DFT results

tetragonal Ga$_2$In$_3$Sb$_5$(1 0 0) slab (space group I$\bar{4}$m2), 6.7 Å slab
functional: optPBE-vdW
remark: doubtful: it includes the strain energy of another functional's geometry
surface energy: 0.49 J/m2